Calculated properties

We ran LAK on r2SCAN geometries on InAlP2 (space group P-4m2) with 12.5% of the In atoms replaced by Zn (1.4×10²¹ cm⁻³) (ordered alloy, periodically repeated neutral dopants, lattice constants fixed at the undoped r2SCAN values, no SOC) (remark: not checked against measurements) and found that its energy of the electron valley a fraction 0.21 from Γ toward Z, referenced to the CBM, undoped host is 0.137 eV, its change on doping in the energy of the conduction valley at 0.21 of the way from Γ to Z relative to the band edge is -0.025 eV, its conduction valley energy at R relative to the CB edge, undoped host is 0.324 eV and its Δ(E_R − E_CBM) of the conduction valley at R on doping is -0.026 eV.